- NbZrB₂ in C2: MS-PBEl density of states within about 0.4 eV of the Fermi level 0.399 states/eV per atom
- La₅As₄Bi in I4/mmm: TASK density of states within about 0.4 eV of the Fermi level 0.039 states/eV per atom